Computed values

Cd₂CSe₂Br₄ in P2/m, No. 10 was studied in r2SCAN+rVV10, where its atomic volume equals 29.9 Å3/atom.
KP₂N₃F₂ in P321, No. 150 was studied in r²SCAN, where its atomic volume equals 13.0 Å3/atom.
Within r2SCAN, for the best-conducting or the mean polarisation, Li₃Pb₄ intermetallic in P4/mmm, No. 123 is found to have a ħω_p of the lowest plasmon (most conductive polarisation or polarisation average) of 4.10 eV.
Within r²SCAN, BaNi₂Sn intermetallic in P6₃/mmc, No. 194 is found to have an atomic volume of 23.3 Å3/atom.